{"compound": "monoclinic hafnium oxide", "system": "point defect Co_i, charge +1, spin 1, about Ci symmetry, nucleus: O with 4 Hf at 2.16 to 2.26 Å, 3.1 Å from the atom with the most spin, mean of 2 alike", "method": "r2SCAN on HSE06 geometries", "electric quadrupole interaction constant eQV_zz/h of O-17 [MHz]": -0.56, "net unpaired spin inside the atomic Voronoi polyhedron [electrons]": -0.003}
{"compound": "CsCl-type ScAl", "method": "r2SCAN", "lattice parameter a [angstrom]": 3.3703, "expt.": "a = 3.45 Å (CsCl type, 298 K)"}
{"compound": "surface reaction CH2C(CH)CH2O_ads → CH2C(C)CH2O_ads + H_ads on single-crystal Ru(10-15)", "method": "harmonic transition-state theory on optB88-vdW//rev-vdW-DF2", "remark": "the same calculation in rev-vdW-DF2 missed its lab check on barriers", "decadic logarithm of the forward rate coefficient in s⁻¹ at 200 °C": 12.7, "decadic logarithm of the forward rate coefficient in s⁻¹ at 300 °C": 12.9, "decadic logarithm of the forward rate coefficient in s⁻¹ at 400 °C": 13.0, "base-10 logarithm of the per-site reverse rate constant in s⁻¹ at 300 °C and unit coverages": 5.4}
{"compound": "the Cu vacancy on Al-terminated D513 Cu2Al3(0001)", "system": "ideal cut", "method": "RPBE", "remark": "the same calculation in r2SCAN missed its lab check on pure metals' adatoms; its lowest form is Al vacancy plus Al on Cu's site; a lower path may exist; another, rearranged cut of this plane is lower; this ideal face wouldn't be stable in equilibrium", "migration energy [eV]": 1.31, "activation energy for diffusion (formation + migration), stoichiometric crystal at 300 °C [eV]": 2.16, "migration barrier counted from the lowest metastable state on its path [eV]": 1.09}
{"compound": "the reaction AlCpI* → AlI* + (Cp)* on Al-terminated γ-TiAl(110)", "method": "rev-vdW-DF2", "stretched Al-C bond length in the TS geometry (bond breaking) [angstrom]": 2.73, "transition-state imaginary-mode wavenumber with immobile slab atoms, sign dropped [1/cm]": 13, "net QTAIM charge on the adsorbate in the transition state [e]": -0.98, "ΔE_ZPE‡ for the forward reaction [eV]": -0.02}
{"compound": "Ge(100)-(2×1) with 0.5 ML OH and 0.5 ML H (one of each on every dimer, OH all on one side of the row)", "system": "band of the Ge-H stretch of GeH bonded to three Ge (one mode per cell) at the reacting site after the step O-H* + MoO2Cl2 → O-MoO2Cl* + HCl, 1.3 nm² supercell", "method": "rev-vdW-DF2", "remark": "the product may have lower forms", "mean internuclear distance r of the bonds taking part in the stretch [angstrom]": 1.549}
{"compound": "surface reaction CH3CH_ads → CH3C_ads + H_ads on single-crystal Ni(111)", "method": "rev-vdW-DF2", "remark": "this method missed its lab check", "intrinsic activation energy of the surface step, from the adsorbed reactant [eV]": 0.15}
{"compound": "diamond cubic Si", "space_group": "Fd-3m", "system": "interstitial Co, charge +1, spin 1, about Td symmetry, nucleus: Si with 4 Si at 2.35 to 2.39 Å and 1 Co at 2.43 Å, 2.43 Å from the atom with the most spin, mean of 4 alike", "method": "PBEsol on HSE06 geometries", "net unpaired spin inside the atomic Voronoi polyhedron [electrons]": 0.051}